Relaxed structures from a DFT study of W substituting for Ru at the coincidence interface of RuAl(110) with O-terminated α-quartz SiO2(0001)

They can include metastable forms and reference structures, such as a clean host or a free molecule. Learned potentials proposed many of the starting structures, and made any amorphous part.

A periodic cell (Al66O72Ru65Si30W), relaxed in r2SCAN with the first 38 atoms held:
234
Lattice="0 8.4365 0 -14.9137 0 0 -0.4803 -0.4658 24.4985" pbc="T T T"
Si -7.204 1.386 21.048
Si -12.244 1.448 21.085
Si -4.684 5.603 21.059
Si -9.737 5.685 21.062
Si -2.287 1.564 21.209
Si -14.626 5.866 21.15
O -5.94 1.934 21.897
O -3.353 5.96 21.913
O -13.342 0.714 22.037
O -10.944 1.733 22.004
O -10.786 4.905 22.041
O -5.75 5.009 22.131
O -13.321 6.007 22.081
O -8.534 6.11 22.073
O -8.107 0.61 22.187
O -1.005 1.626 22.215
O -3.445 1.168 22.319
O -0.766 5.387 22.341
Al -2.356 5.418 23.339
Al -5.171 1.172 23.378
Al -14.395 1.254 23.397
Ru -10.044 3.383 23.498
Ru -6.549 3.363 23.513
Al -11.093 0.989 23.643
Al -8.234 5.227 23.639
Al -11.251 5.661 23.627
Ru -9.485 7.542 23.556
Ru -12.856 7.611 23.581
Ru -3.693 7.573 23.608
Al -8.305 1.555 23.715
Ru -0.801 3.388 23.709
Al -14.129 5.356 23.68
Ru -6.838 7.683 23.672
Al -2.236 1.227 23.808
Ru -3.743 3.349 23.796
Al -5.337 5.646 23.759
Ru -0.823 7.485 23.801
Ru -12.723 3.238 23.884
Ru -6.246 1.72 1.099
Ru -12.247 1.822 1.052
Ru -3.244 5.914 1.108
Ru -9.248 5.966 1.14
Ru -0.342 6.016 1.143
Ru -9.266 1.732 1.181
Ru -0.246 1.705 1.194
Ru -3.337 1.766 1.177
Al -7.775 3.847 1.162
Al -4.848 3.872 1.24
Ru -12.22 5.935 1.181
Ru -6.306 5.972 1.177
Al -10.743 8.055 1.163
Al -4.761 8.059 1.196
Al -1.738 3.825 1.288
Al -13.817 3.902 1.321
Al -10.64 3.884 1.313
Al -13.647 8.067 1.261
Al -7.787 8.073 1.26
Al -1.865 8.11 1.274
Al -13.695 1.738 3.31
Al -7.749 1.729 3.285
Al -4.807 1.749 3.282
Al -1.795 1.733 3.293
Al -10.757 1.754 3.309
Ru -9.228 3.844 3.341
Ru -3.29 3.843 3.296
Ru -12.236 3.855 3.34
Ru -6.298 3.861 3.28
Al -13.724 5.966 3.322
Al -10.728 5.954 3.326
Al -7.796 5.977 3.31
Al -4.763 5.951 3.271
Al -1.8 5.963 3.3
Ru -12.207 8.065 3.318
Ru -9.272 8.076 3.319
Ru -6.266 8.06 3.314
Ru -3.311 8.068 3.304
Ru -0.294 8.066 3.297
Ru -0.305 3.848 3.368
Ru -12.254 1.71 5.449
Ru -6.245 1.738 5.389
Ru -3.301 1.739 5.389
Ru -0.29 1.743 5.417
Al -1.829 3.843 5.418
Al -10.788 3.851 5.416
Al -7.721 3.852 5.407
Al -4.781 3.864 5.357
Ru -6.279 5.966 5.4
Ru -3.275 5.965 5.391
Ru -0.321 5.956 5.425
Al -13.76 8.054 5.402
Al -10.705 8.082 5.443
Al -7.794 8.083 5.423
Al -4.77 8.061 5.419
Al -1.786 8.079 5.373
Ru -9.256 1.767 5.455
Al -13.684 3.862 5.455
Ru -9.257 5.95 5.481
Ru -12.222 5.987 5.484
Al -7.664 1.77 7.429
Al -4.745 5.992 7.441
Al -4.752 1.738 7.545
Al -10.821 1.791 7.502
Al -1.815 1.76 7.454
Ru -0.321 3.847 7.498
Ru -9.25 3.881 7.538
Ru -6.252 3.853 7.532
Ru -3.35 3.857 7.492
Al -13.784 5.934 7.511
Al -7.746 6.011 7.515
Ru -6.277 8.083 7.505
Ru -3.216 8.076 7.487
Al -13.742 1.772 7.558
Al -10.729 5.993 7.596
Al -1.811 5.959 7.558
Ru -12.285 8.071 7.575
Ru -0.292 8.074 7.569
Ru -12.181 3.862 7.694
Ru -9.316 8.212 7.766
Al -1.868 3.943 9.446
Al -4.694 8.18 9.422
Al -13.963 3.815 9.602
Ru -7.852 3.863 9.565
Ru -6.167 5.892 9.592
W -9.168 1.525 9.711
Ru -0.407 1.713 9.672
Al -4.737 3.778 9.665
Ru -12.355 5.826 9.669
Ru -9.168 6.04 9.746
Ru -13.681 8.009 9.691
Al -7.406 7.958 9.737
Al -1.799 7.993 9.677
Ru -12.295 1.762 9.824
Ru -6.281 1.755 9.756
Ru -3.149 1.757 9.768
Ru -10.412 3.729 9.837
Ru -0.325 5.939 9.785
Ru -3.392 5.998 9.759
Ru -11.143 7.995 9.816
Ru -9.321 8.153 11.386
Ru -12.286 3.582 11.466
Al -10.849 5.853 11.598
Al -4.921 6.687 11.593
Al -4.671 1.512 11.714
Al -7.602 2.606 11.677
Al -1.487 2.57 11.729
Al -1.977 5.646 11.728
Al -7.498 5.717 11.675
Al -14.061 1.1 11.775
Al -13.628 6.261 11.913
Al -10.558 1.945 12.103
O -4.778 -0.123 12.64
O -2.286 3.961 12.659
O -7.395 4.224 12.757
O -14.461 7.993 12.798
O -13.548 4.664 12.888
O -6.474 6.631 12.931
O -14.915 2.371 12.973
O -8.988 2.468 12.992
O -11.871 6.623 12.958
O -10.444 0.424 13.091
O -4.536 2.583 13.098
O -1.806 6.627 13.149
Si -3.483 3.574 13.758
Si -0.819 7.661 13.831
Si -5.839 7.844 13.814
Si -14.068 3.487 13.877
Si -8.38 3.644 13.929
Si -11.242 7.755 13.956
O -1.68 0.52 14.329
O -6.857 0.551 14.329
O -4.223 4.906 14.315
O -9.505 4.647 14.467
O -12.384 0.11 14.774
O -12.93 2.699 14.758
O -14.997 4.304 14.923
O -2.725 2.864 14.995
O -10.201 7.077 15.009
O -7.496 3.015 15.115
O -15.045 7.001 15.139
O -5.054 7.255 15.095
Si -7.09 1.531 15.625
Si -2.101 1.495 15.559
Si -4.505 5.822 15.625
Si -12.35 1.471 15.652
Si -9.636 5.73 15.684
Si -14.671 5.604 15.832
O -10.823 1.746 16.141
O -13.101 5.666 16.207
O -8.152 5.915 16.286
O -5.712 1.655 16.433
O -0.775 1.86 16.389
O -3.118 6.033 16.418
O -8.304 0.984 16.534
O -3.185 0.841 16.57
O -5.631 5.185 16.605
O -10.626 5.176 16.83
O -13.24 1.197 16.966
O -0.619 5.443 17.176
Si -9.723 1.299 17.261
Si -4.538 1.124 17.407
Si -7.047 5.407 17.369
Si -12.105 5.412 17.451
Si -14.719 1.379 17.574
Si -2.157 5.552 17.622
O -10.145 -0.065 18.023
O -4.977 -0.264 18.086
O -7.491 4.028 18.086
O -2.61 4.094 18.119
O -0.36 -0.005 18.186
O -9.587 2.506 18.325
O -12.595 4.102 18.257
O -6.957 6.548 18.503
O -12.099 6.681 18.45
O -4.331 2.214 18.585
O -14.668 2.503 18.73
O -2.209 6.625 18.829
Si -8.587 3.472 19.156
Si -6.004 7.634 19.211
Si -11.115 7.751 19.166
Si -3.541 3.443 19.254
Si -13.632 3.561 19.375
Si -1.235 7.786 19.377
O -6.88 0.404 19.808
O -11.978 0.518 19.792
O -4.539 4.56 19.829
O -9.358 4.719 19.816
O -14.505 4.767 19.99
O -2.177 0.456 20.061
O -7.927 2.653 20.365
O -10.303 7.032 20.355
O -5.19 6.993 20.427
O -2.616 2.962 20.497
O -15.137 7.238 20.502
O -12.818 2.866 20.567

A slab (Al66O72Ru65Si30W, net moment 2.7 μB), relaxed in r2SCAN with the first 38 atoms held:
234
Lattice="0 8.4365 0 -14.9137 0 0 0 0 36.77" pbc="T T F"
Si -7.204 1.386 15.148
Si -12.244 1.448 15.185
Si -4.684 5.603 15.159
Si -9.737 5.685 15.162
Si -14.626 5.866 15.25
Si -2.287 1.564 15.309
O -5.94 1.934 15.997
O -3.353 5.96 16.013
O -13.342 0.714 16.137
O -10.944 1.733 16.104
O -10.786 4.905 16.141
O -5.75 5.009 16.231
O -13.321 6.007 16.181
O -8.534 6.11 16.173
O -8.107 0.61 16.287
O -1.005 1.626 16.315
O -3.445 1.168 16.419
O -0.766 5.387 16.441
Al -2.356 5.418 17.439
Al -5.171 1.172 17.478
Al -14.395 1.254 17.497
Ru -10.044 3.383 17.598
Ru -6.549 3.363 17.613
Al -11.093 0.989 17.743
Al -8.234 5.227 17.739
Al -11.251 5.661 17.727
Ru -9.485 7.542 17.656
Ru -12.856 7.611 17.681
Ru -3.693 7.573 17.708
Al -8.305 1.555 17.815
Ru -0.801 3.388 17.809
Al -14.129 5.356 17.78
Ru -6.838 7.683 17.772
Al -2.236 1.227 17.909
Ru -3.743 3.349 17.896
Al -5.337 5.646 17.859
Ru -0.823 7.485 17.901
Ru -12.723 3.238 17.984
O -13.85 2.839 6.516
O -3.941 2.789 6.521
O -1.364 6.989 6.505
O -8.907 2.719 6.586
O -11.407 6.955 6.597
O -6.419 6.985 6.591
O -14.807 1.984 7.496
O -4.861 2.013 7.596
O -12.311 6.102 7.625
O -2.321 6.218 7.552
O -9.785 1.904 7.669
O -7.321 6.194 7.672
Si -13.894 3.19 8.094
Si -8.885 3.176 8.137
Si -3.904 3.24 8.073
Si -6.386 7.44 8.143
Si -1.371 7.438 8.057
Si -11.424 7.354 8.165
O -2.024 0.367 8.548
O -9.602 4.503 8.647
O -4.53 4.61 8.582
O -12.162 0.229 8.693
O -7.047 0.357 8.651
O -14.597 4.506 8.655
O -2.671 2.877 9.045
O -12.681 2.799 9.082
O -7.62 2.885 9.101
O -10.179 7.028 9.141
O -5.139 7.108 9.112
O -0.158 7.075 9.058
Si -2.125 1.498 9.686
Si -14.579 5.693 9.74
Si -4.608 5.717 9.746
Si -12.166 1.428 9.768
Si -7.103 1.507 9.776
Si -9.632 5.644 9.783
O -10.679 1.659 10.346
O -13.098 5.897 10.349
O -0.686 1.807 10.356
O -8.163 5.87 10.413
O -3.164 5.987 10.425
O -5.652 1.75 10.45
O -3.145 0.978 10.83
O -8.156 1.052 10.916
O -5.643 5.191 10.874
O -13.168 1.052 10.991
O -10.643 5.182 10.965
O -0.664 5.326 10.96
Si -4.581 1.187 11.531
Si -9.639 1.252 11.516
Si -7.1 5.387 11.538
Si -14.645 1.339 11.579
Si -12.116 5.462 11.56
Si -2.138 5.508 11.582
O -5.074 8.215 12.142
O -0.335 0.001 12.245
O -7.546 3.987 12.212
O -2.606 4.081 12.176
O -10.072 8.3 12.213
O -12.646 4.135 12.306
O -9.653 2.457 12.591
O -12.093 6.668 12.632
O -4.419 2.252 12.74
O -14.619 2.487 12.719
O -7.03 6.534 12.671
O -2.112 6.603 12.781
Si -8.616 3.459 13.312
Si -3.534 3.455 13.337
Si -6.039 7.633 13.307
Si -11.106 7.739 13.321
Si -13.642 3.555 13.438
Si -1.216 7.783 13.425
O -6.902 0.408 13.913
O -11.974 0.524 13.894
O -4.506 4.581 13.928
O -9.375 4.741 13.912
O -14.522 4.74 14.098
O -2.161 0.431 14.164
O -7.92 2.687 14.529
O -5.181 6.995 14.502
O -10.321 7.054 14.541
O -12.827 2.853 14.633
O -2.597 2.951 14.567
O -0.221 7.22 14.565
Ru -12.732 1.351 19.649
Ru -6.72 1.249 19.701
Ru -3.725 5.442 19.715
Ru -9.724 5.491 19.737
Ru -0.83 5.542 19.744
Ru -0.733 1.232 19.796
Ru -9.741 1.259 19.776
Ru -3.822 1.292 19.785
Al -8.245 3.376 19.76
Al -5.326 3.401 19.849
Ru -12.699 5.441 19.759
Ru -6.782 5.498 19.777
Al -11.22 7.582 19.752
Al -5.239 7.585 19.798
Al -14.319 3.422 19.93
Al -11.105 3.402 19.911
Al -2.229 3.351 19.895
Al -14.138 7.592 19.854
Al -8.26 7.599 19.857
Al -2.347 7.637 19.881
Al -8.214 1.248 21.876
Al -14.185 1.267 21.918
Al -11.24 1.276 21.89
Al -5.291 1.278 21.912
Al -2.282 1.256 21.899
Ru -12.71 3.38 21.923
Ru -9.696 3.365 21.94
Ru -6.78 3.383 21.896
Ru -3.775 3.369 21.921
Al -14.217 5.489 21.896
Al -11.205 5.479 21.898
Al -8.257 5.504 21.903
Al -5.248 5.473 21.875
Al -2.29 5.493 21.918
Ru -12.694 7.592 21.892
Ru -9.748 7.602 21.907
Ru -6.734 7.587 21.917
Ru -3.796 7.595 21.923
Ru -0.779 7.593 21.913
Ru -0.798 3.374 21.974
Ru -12.715 1.249 24.026
Ru -9.728 1.278 24.016
Ru -6.755 1.266 24.025
Ru -3.775 1.267 24.013
Ru -0.788 1.259 24.021
Al -14.168 3.372 24.041
Al -11.238 3.374 24.027
Al -8.214 3.377 24.047
Al -5.293 3.371 24.003
Al -2.291 3.375 24.045
Ru -12.72 5.497 24.018
Ru -9.731 5.469 24.03
Ru -6.742 5.484 24.013
Ru -3.784 5.484 24.017
Ru -0.785 5.49 24.021
Al -14.217 7.592 24.018
Al -11.223 7.591 24.018
Al -8.245 7.59 24.006
Al -2.282 7.591 24.014
Al -5.26 7.596 24.053
Al -8.229 1.242 26.089
Al -14.218 1.287 26.109
Al -11.23 1.259 26.057
Al -5.257 1.254 26.13
Al -2.281 1.264 26.106
Ru -3.829 3.375 26.097
Ru -0.752 3.376 26.126
Al -14.213 5.463 26.11
Al -11.24 5.491 26.058
Al -8.219 5.507 26.086
Al -5.26 5.495 26.133
Al -2.282 5.485 26.107
Ru -3.736 7.592 26.143
Ru -12.621 3.373 26.245
Ru -9.688 3.376 26.238
Ru -6.807 3.374 26.211
Ru -12.791 7.594 26.211
Ru -9.79 7.591 26.187
Ru -6.758 7.594 26.156
Ru -0.766 7.592 26.189
Al -2.318 3.374 27.991
Ru -9.759 5.534 28.148
Ru -9.759 1.214 28.15
Ru -12.674 1.285 28.187
Al -14.261 3.374 28.244
Al -5.249 3.375 28.192
Ru -12.676 5.464 28.189
Al -8.174 7.593 28.237
Al -5.229 7.593 28.161
Ru -6.762 1.284 28.268
Ru -3.729 1.265 28.336
Ru -0.809 1.277 28.29
Ru -6.762 5.466 28.269
Ru -3.729 5.483 28.337
Ru -0.809 5.471 28.291
W -11.332 7.592 28.339
Al -2.25 7.592 28.259
Ru -8.379 3.374 28.445
Ru -14.258 7.592 28.429
Ru -11.007 3.376 28.473
Al -5.269 1.254 30.143
Al -5.27 5.491 30.143
Al -14.13 1.173 30.175
Al -8.337 1.368 30.18
Al -2.23 1.989 30.24
Al -2.23 4.756 30.24
Al -8.337 5.379 30.178
Al -14.132 5.572 30.176
Ru -9.727 7.592 30.235
Al -11.207 1.324 30.307
Ru -12.766 3.374 30.276
Al -11.208 5.424 30.307

A slab (Al66O72Ru65Si30W, net moment 3.6 μB), relaxed in r2SCAN with the first 38 atoms held:
234
Lattice="0 8.4365 0 -14.9137 0 0 0 0 36.77" pbc="T T F"
Si -7.204 1.386 15.148
Si -12.244 1.448 15.185
Si -4.684 5.603 15.159
Si -9.737 5.685 15.162
Si -14.626 5.866 15.25
Si -2.287 1.564 15.309
O -5.94 1.934 15.997
O -3.353 5.96 16.013
O -13.342 0.714 16.137
O -10.944 1.733 16.104
O -10.786 4.905 16.141
O -5.75 5.009 16.231
O -13.321 6.007 16.181
O -8.534 6.11 16.173
O -8.107 0.61 16.287
O -1.005 1.626 16.315
O -3.445 1.168 16.419
O -0.766 5.387 16.441
Al -2.356 5.418 17.439
Al -5.171 1.172 17.478
Al -14.395 1.254 17.497
Ru -10.044 3.383 17.598
Ru -6.549 3.363 17.613
Al -11.093 0.989 17.743
Al -8.234 5.227 17.739
Al -11.251 5.661 17.727
Ru -9.485 7.542 17.656
Ru -12.856 7.611 17.681
Ru -3.693 7.573 17.708
Al -8.305 1.555 17.815
Ru -0.801 3.388 17.809
Al -14.129 5.356 17.78
Ru -6.838 7.683 17.772
Al -2.236 1.227 17.909
Ru -3.743 3.349 17.896
Al -5.337 5.646 17.859
Ru -0.823 7.485 17.901
Ru -12.723 3.238 17.984
O -13.85 2.84 6.516
O -3.94 2.79 6.52
O -1.365 6.989 6.505
O -8.907 2.72 6.586
O -11.408 6.954 6.597
O -6.42 6.983 6.592
O -14.807 1.984 7.494
O -4.861 2.013 7.595
O -12.311 6.102 7.626
O -2.321 6.217 7.552
O -9.785 1.904 7.668
O -7.322 6.193 7.674
Si -13.894 3.19 8.093
Si -8.885 3.176 8.137
Si -3.903 3.24 8.072
Si -6.386 7.439 8.143
Si -1.371 7.437 8.057
Si -11.425 7.354 8.165
O -2.024 0.366 8.549
O -9.603 4.503 8.648
O -4.53 4.609 8.582
O -12.162 0.229 8.693
O -7.047 0.357 8.651
O -14.597 4.506 8.655
O -2.671 2.877 9.045
O -12.681 2.799 9.082
O -7.62 2.885 9.101
O -10.179 7.028 9.141
O -5.139 7.108 9.113
O -0.158 7.075 9.058
Si -2.125 1.498 9.686
Si -14.579 5.693 9.74
Si -4.608 5.717 9.746
Si -12.166 1.428 9.768
Si -7.103 1.506 9.776
Si -9.632 5.644 9.784
O -10.678 1.66 10.346
O -13.098 5.897 10.349
O -0.686 1.807 10.356
O -8.163 5.87 10.413
O -3.164 5.987 10.425
O -5.652 1.749 10.45
O -3.145 0.978 10.831
O -8.156 1.051 10.916
O -5.643 5.191 10.874
O -13.168 1.052 10.991
O -10.643 5.183 10.966
O -0.664 5.326 10.96
Si -4.582 1.187 11.531
Si -9.639 1.252 11.515
Si -7.1 5.387 11.538
Si -14.645 1.339 11.578
Si -12.116 5.462 11.561
Si -2.138 5.508 11.582
O -5.074 8.215 12.143
O -0.335 0.001 12.245
O -7.546 3.987 12.212
O -2.606 4.081 12.176
O -10.072 8.3 12.213
O -12.646 4.135 12.306
O -9.653 2.457 12.591
O -12.093 6.667 12.632
O -4.419 2.253 12.74
O -14.619 2.487 12.719
O -7.03 6.535 12.671
O -2.112 6.603 12.781
Si -8.616 3.459 13.312
Si -3.534 3.455 13.337
Si -6.039 7.633 13.307
Si -11.106 7.739 13.321
Si -13.642 3.555 13.438
Si -1.216 7.783 13.425
O -6.902 0.408 13.913
O -11.974 0.524 13.895
O -4.506 4.581 13.928
O -9.375 4.741 13.912
O -14.522 4.74 14.098
O -2.16 0.431 14.164
O -7.92 2.687 14.529
O -5.181 6.995 14.503
O -10.321 7.054 14.541
O -12.827 2.853 14.633
O -2.597 2.951 14.567
O -0.221 7.22 14.565
Ru -12.731 1.353 19.649
Ru -6.721 1.25 19.702
Ru -3.724 5.442 19.713
Ru -9.726 5.491 19.739
Ru -0.831 5.543 19.742
Ru -0.731 1.233 19.794
Ru -9.742 1.259 19.778
Ru -3.823 1.292 19.783
Al -8.246 3.376 19.759
Al -5.327 3.401 19.847
Ru -12.699 5.441 19.76
Ru -6.783 5.497 19.777
Al -11.221 7.582 19.751
Al -5.244 7.585 19.796
Al -14.318 3.423 19.929
Al -11.105 3.402 19.913
Al -2.227 3.351 19.895
Al -14.136 7.593 19.856
Al -8.259 7.599 19.856
Al -2.345 7.638 19.881
Al -8.217 1.248 21.878
Al -14.184 1.264 21.921
Al -11.241 1.278 21.896
Al -5.293 1.278 21.909
Al -2.277 1.256 21.899
Ru -12.712 3.38 21.924
Ru -9.697 3.365 21.942
Ru -6.781 3.383 21.894
Ru -3.778 3.368 21.916
Al -14.215 5.491 21.9
Al -11.207 5.476 21.904
Al -8.26 5.503 21.906
Al -5.248 5.473 21.871
Al -2.287 5.491 21.918
Ru -12.689 7.592 21.894
Ru -9.746 7.602 21.906
Ru -6.74 7.587 21.921
Ru -3.802 7.595 21.911
Ru -0.777 7.592 21.912
Ru -0.794 3.373 21.971
Ru -12.716 1.251 24.038
Ru -9.73 1.277 24.024
Ru -6.757 1.266 24.02
Ru -3.775 1.268 24.006
Ru -0.783 1.259 24.03
Al -14.168 3.373 24.041
Al -11.24 3.374 24.026
Al -8.216 3.377 24.041
Al -5.29 3.371 23.999
Al -2.29 3.375 24.037
Ru -12.721 5.496 24.031
Ru -9.734 5.471 24.037
Ru -6.743 5.484 24.007
Ru -3.785 5.482 24.01
Ru -0.781 5.49 24.029
Al -14.21 7.592 24.007
Al -11.209 7.592 24.016
Al -8.256 7.59 24.026
Al -5.257 7.596 24.046
Al -2.296 7.591 23.982
Al -8.228 1.234 26.087
Al -14.208 1.299 26.121
Al -11.243 1.272 26.089
Al -5.256 1.255 26.12
Al -2.29 1.275 26.107
Ru -3.822 3.375 26.091
Ru -0.757 3.375 26.126
Al -14.204 5.45 26.12
Al -11.252 5.478 26.089
Al -8.218 5.515 26.082
Al -5.261 5.495 26.124
Al -2.29 5.474 26.107
Ru -6.747 7.594 26.145
Ru -3.721 7.592 26.136
Ru -9.675 3.376 26.21
Ru -6.807 3.374 26.199
Ru -12.753 7.594 26.197
Ru -9.82 7.591 26.236
Ru -0.778 7.593 26.175
Ru -12.628 3.374 26.256
Al -2.315 3.374 28
Ru -9.746 1.208 28.147
Ru -9.743 5.539 28.142
Al -14.226 3.373 28.198
Al -5.258 3.375 28.172
W -14.278 7.592 28.211
Al -8.143 7.593 28.222
Al -5.226 7.593 28.16
Ru -12.722 1.256 28.261
Ru -6.754 1.284 28.259
Ru -3.74 1.271 28.315
Ru -0.816 1.253 28.349
Ru -12.723 5.491 28.262
Ru -6.755 5.466 28.261
Ru -3.74 5.477 28.316
Ru -0.815 5.496 28.349
Al -2.313 7.592 28.295
Ru -8.372 3.373 28.436
Ru -11.348 7.59 28.449
Ru -10.965 3.376 28.457
Al -5.264 1.288 30.142
Al -5.265 5.458 30.142
Al -8.318 1.42 30.181
Al -8.321 5.324 30.179
Al -11.184 1.195 30.289
Al -14.281 1.66 30.27
Al -2.322 1.982 30.261
Ru -12.569 3.374 30.329
Al -2.321 4.763 30.26
Al -14.282 5.085 30.27
Al -11.182 5.551 30.288
Ru -9.587 7.592 30.254

A slab (Al66O72Ru65Si30W, net moment 5.4 μB), relaxed in r2SCAN with the first 38 atoms held:
234
Lattice="0 8.4365 0 -14.9137 0 0 0 0 36.77" pbc="T T F"
Si -7.204 1.386 15.148
Si -12.244 1.448 15.185
Si -4.684 5.603 15.159
Si -9.737 5.685 15.162
Si -14.626 5.866 15.25
Si -2.287 1.564 15.309
O -5.94 1.934 15.997
O -3.353 5.96 16.013
O -13.342 0.714 16.137
O -10.944 1.733 16.104
O -10.786 4.905 16.141
O -5.75 5.009 16.231
O -13.321 6.007 16.181
O -8.534 6.11 16.173
O -8.107 0.61 16.287
O -1.005 1.626 16.315
O -3.445 1.168 16.419
O -0.766 5.387 16.441
Al -2.356 5.418 17.439
Al -5.171 1.172 17.478
Al -14.395 1.254 17.497
Ru -10.044 3.383 17.598
Ru -6.549 3.363 17.613
Al -11.093 0.989 17.743
Al -8.234 5.227 17.739
Al -11.251 5.661 17.727
Ru -9.485 7.542 17.656
Ru -12.856 7.611 17.681
Ru -3.693 7.573 17.708
Al -8.305 1.555 17.815
Ru -0.801 3.388 17.809
Al -14.129 5.356 17.78
Ru -6.838 7.683 17.772
Al -2.236 1.227 17.909
Ru -3.743 3.349 17.896
Al -5.337 5.646 17.859
Ru -0.823 7.485 17.901
Ru -12.723 3.238 17.984
O -13.85 2.839 6.516
O -3.94 2.789 6.521
O -1.364 6.989 6.505
O -8.907 2.719 6.586
O -11.407 6.955 6.597
O -6.419 6.984 6.592
O -14.807 1.984 7.495
O -4.861 2.014 7.596
O -12.311 6.102 7.625
O -2.321 6.218 7.552
O -9.785 1.904 7.669
O -7.321 6.194 7.672
Si -13.894 3.19 8.094
Si -8.885 3.176 8.137
Si -3.903 3.24 8.072
Si -6.386 7.44 8.143
Si -1.37 7.438 8.057
Si -11.424 7.354 8.165
O -2.024 0.367 8.549
O -9.602 4.503 8.647
O -4.529 4.61 8.581
O -12.161 0.23 8.693
O -7.047 0.357 8.651
O -14.597 4.506 8.655
O -2.67 2.877 9.045
O -12.682 2.799 9.083
O -7.62 2.885 9.101
O -10.179 7.028 9.141
O -5.139 7.108 9.113
O -0.158 7.075 9.058
Si -2.125 1.498 9.686
Si -14.579 5.693 9.74
Si -4.608 5.717 9.746
Si -12.166 1.428 9.768
Si -7.103 1.506 9.776
Si -9.632 5.644 9.783
O -10.679 1.66 10.346
O -13.098 5.897 10.349
O -0.686 1.807 10.356
O -8.163 5.87 10.413
O -3.164 5.988 10.425
O -5.652 1.749 10.45
O -3.145 0.978 10.831
O -8.156 1.052 10.916
O -5.643 5.19 10.874
O -13.168 1.051 10.991
O -10.643 5.182 10.965
O -0.664 5.326 10.96
Si -4.582 1.188 11.531
Si -9.639 1.252 11.516
Si -7.1 5.387 11.537
Si -14.644 1.339 11.578
Si -12.116 5.461 11.561
Si -2.138 5.508 11.582
O -5.073 8.215 12.143
O -0.335 0.001 12.245
O -7.546 3.987 12.212
O -2.606 4.081 12.176
O -10.072 8.3 12.213
O -12.646 4.135 12.306
O -9.653 2.457 12.591
O -12.093 6.668 12.631
O -4.419 2.253 12.74
O -14.618 2.487 12.718
O -7.029 6.535 12.671
O -2.111 6.602 12.781
Si -8.616 3.459 13.312
Si -3.534 3.455 13.337
Si -6.039 7.633 13.307
Si -11.106 7.739 13.321
Si -13.642 3.555 13.438
Si -1.216 7.783 13.425
O -6.902 0.408 13.913
O -11.974 0.524 13.895
O -4.506 4.581 13.928
O -9.375 4.741 13.912
O -14.522 4.74 14.098
O -2.16 0.431 14.164
O -7.92 2.687 14.529
O -5.181 6.995 14.503
O -10.321 7.054 14.541
O -12.827 2.853 14.633
O -2.597 2.951 14.567
O -0.221 7.22 14.566
Ru -6.72 1.246 19.701
Ru -12.731 1.352 19.651
Ru -3.725 5.443 19.713
Ru -9.725 5.492 19.738
Ru -0.83 5.544 19.742
Ru -0.731 1.231 19.795
Ru -9.741 1.259 19.777
Ru -3.825 1.291 19.783
Al -8.245 3.376 19.762
Al -5.33 3.402 19.847
Ru -12.698 5.442 19.761
Ru -6.784 5.499 19.777
Al -11.221 7.583 19.753
Al -5.241 7.583 19.806
Al -14.319 3.423 19.927
Al -11.105 3.402 19.91
Al -2.225 3.351 19.887
Al -14.136 7.593 19.856
Al -8.261 7.599 19.859
Al -2.347 7.638 19.88
Al -14.18 1.265 21.919
Al -11.24 1.276 21.895
Al -8.215 1.251 21.881
Al -5.295 1.273 21.914
Al -2.282 1.256 21.894
Ru -12.713 3.38 21.922
Ru -9.702 3.365 21.94
Ru -6.78 3.381 21.894
Ru -3.769 3.369 21.904
Al -14.213 5.49 21.898
Al -11.205 5.477 21.903
Al -8.257 5.499 21.908
Al -5.252 5.476 21.876
Al -2.29 5.493 21.914
Ru -12.691 7.591 21.898
Ru -9.747 7.601 21.91
Ru -6.746 7.587 21.925
Ru -3.791 7.595 21.923
Ru -0.777 7.593 21.911
Ru -0.798 3.374 21.969
Ru -12.713 1.246 24.037
Ru -9.728 1.274 24.025
Ru -6.761 1.268 24.037
Ru -3.772 1.259 24.008
Ru -0.788 1.261 24.012
Al -14.171 3.372 24.03
Al -11.248 3.374 24.013
Al -8.221 3.377 24.024
Al -5.265 3.371 23.961
Al -2.299 3.375 24.036
Ru -12.718 5.5 24.03
Ru -9.731 5.473 24.038
Ru -6.747 5.482 24.024
Ru -3.781 5.49 24.011
Ru -0.785 5.486 24.013
Al -14.218 7.592 24.023
Al -11.213 7.591 24.03
Al -8.264 7.59 24.037
Al -5.266 7.596 24.047
Al -2.269 7.59 24.019
Al -8.256 1.22 26.107
Al -5.241 1.238 26.127
Al -14.234 1.285 26.1
Al -11.205 1.257 26.09
Al -2.275 1.26 26.101
Ru -3.836 3.375 26.092
Ru -0.761 3.375 26.111
Al -14.229 5.463 26.1
Al -11.215 5.49 26.09
Al -8.246 5.527 26.103
Al -5.245 5.51 26.129
Al -2.276 5.488 26.101
Ru -3.731 7.592 26.135
Ru -12.636 3.372 26.248
Ru -9.705 3.375 26.189
Ru -6.766 3.373 26.167
Ru -12.785 7.593 26.22
Ru -6.759 7.593 26.159
Ru -0.743 7.591 26.201
Ru -9.828 7.59 26.253
Al -2.305 3.374 27.987
Ru -12.706 1.317 28.154
Al -14.329 3.373 28.247
W -8.214 3.374 28.189
Al -5.2 3.373 28.215
Ru -12.709 5.431 28.155
Al -8.239 7.593 28.199
Al -5.212 7.594 28.156
Ru -9.728 1.27 28.265
Ru -6.753 1.284 28.306
Ru -3.732 1.265 28.325
Ru -0.815 1.255 28.283
Ru -9.727 5.477 28.263
Ru -6.753 5.464 28.306
Ru -3.734 5.482 28.325
Ru -0.815 5.491 28.285
Al -2.246 7.591 28.257
Ru -11.11 3.376 28.443
Ru -14.114 7.592 28.448
Ru -11.497 7.59 28.465
Al -14.153 1.172 30.17
Al -5.225 1.221 30.169
Al -2.228 1.98 30.232
Al -2.232 4.766 30.231
Al -5.226 5.528 30.169
Al -14.153 5.573 30.172
Al -8.153 0.86 30.287
Al -11.258 1.324 30.298
Ru -12.828 3.373 30.267
Al -11.259 5.423 30.298
Al -8.153 5.887 30.286
Ru -9.866 7.592 30.323
